HISS run on monoclinic HfO2, point defect Na_Hf, net spin 0 μB at charge -1 and 1 μB at charge -2 (remark: one charge is never the lowest (negative U); the carrier changes its orbital on the way; one vibration describes it poorly; the host also self-traps holes; such barriers missed their lab check, and real ones can be far lower) finished: Eb,p (classical, CC diagram, q = -2 before capture) = 0.95 eV
DD-r2SCAN run on diamond cubic Si (Fd-3m), interstitial H, net spin 1 μB at charge 0 and 0 μB at charge -1, in a metastable form at charge 0 (remark: one charge is never the lowest (negative U); such barriers missed their lab check, and real ones can be far lower) finished: ΔEb for electron capture, q = 0 (classical, from potential energy curves along the configuration coordinate) = 0.59 eV, Marcus activation energy for electron capture by the defect in charge state 0 = 0.42 eV, Marcus activation energy for hole capture by the defect in charge state -1 = 0.22 eV